{"formula": "intermediate of H₂O₂-mediated oxidation of the Si–Ge bond of Si(GeH₃)(OH)₂–GeH₃, a cluster model of SiGe, in water", "case": "1 further explicit water, etchant at 1 mol/L, multistep oxidation; at this point: adduct", "xc": "ωB97M-V/SMD//B3LYP-D4", "Si-Ge WBO (bond to leaving group)": 0.77, "IAO atomic charge at the Si centre [e]": 1.21, "q_IAO(leaving Ge) [e]": 0.09}